Computed values

Within r²SCAN+rVV10, W<sub>4</sub>STe<sub>7</sub> (Pm, no. 6) is found to have a calculated widest band gap in the vicinity of the Fermi level of 0.739 eV and a calculated E<sub>gap</sub> (HOMO-LUMO) of 0.739 eV.